Calculated properties

We ran r2SCAN on Ba2Mg12Au7 [P-6] and found that its calculated band gap with spin-orbit coupling is 0.00 eV.
When Ni12Al3Sb [P4/mmm] is calculated with r2SCAN, the volume is 11.4 Å³ per atom.